Calculated properties

formula, case, functional, remark, result
"N dangling-bond site backed by two Si with F added, close to the Si3N4/polar-GaN interfaces", "2.5 Å into amorphous Si3N4 from interface 2 (N face, (000-1), of GaN)", TASK, one site in one model; a lower structure may be missing; the passivant doesn't stay bonded at the defect; the defect moves or rebonds away from this site; the same calculation in HSE06 missed its lab check, transition level above valence band of GaN (+1/0) 1.95 eV
V_N + 2H defect close to the Al2O3/GaN(0001) interface, "0.9 Å deep in GaN, interface 2, N-face (000-1) GaN/Al2O3", TASK, one site in one model; the same calculation in HSE06 missed its lab check, transition level above valence band of GaN (+3/+1) 1.72 eV; transition level above valence band of GaN (+1/-1) 2.92 eV
interstitial O near the interface of SiO2 on GaN(1-100), "0.5 Å into the amorphous SiO2 from interface 1, bonded to 2 Si at charge 0, bonded to 2 Si at charge -2", HISS, one site in one model; the defect moves or rebonds away from this site; not converged with the cell's size; the same calculation in HSE06 missed its lab check, transition level above valence band of GaN (0/-2) 3.29 eV